Simulation summary

Task: estimate the DFT (r2SCAN) result for the (010) surface plane of Ir1 Ti3 (space group Immm, no. 71) (slab thickness = 4.4 Å).
Answer: density of states within about 0.2 eV of the Fermi level 1.656 states/eV per atom